Computed values

r2SCAN on HSE06 geometries gives a Tc_{i} center in Si-I (charge -1, spin 1, about Td symmetry, nucleus: Si with 4 Si at 2.31 to 2.36 Å, 4.77 Å from the atom with the most spin, mean of 4 alike) (remark: sensitive to the k-mesh; the isotropic part lacks core polarization) an isotropic HFCC of ²⁹Si of 6.36 MHz and a ²⁹Si anisotropic hyperfine parameter b (with A∥ = a + 2b) of 0.27 MHz. HSE06 gives interstitial Ni in 4H-SiC (P63mc) (4H polytype, charge +1, spin 1/2, about Cs symmetry, nucleus: Si with 4 C at 1.85 to 1.89 Å, 3.74 Å from the atom with the most spin) (remark: the isotropic part lacks core polarization) an isotropic HFCC of ²⁹Si of 8.45 MHz and a ²⁹Si anisotropic hyperfine parameter b (with A∥ = a + 2b) of 0.21 MHz.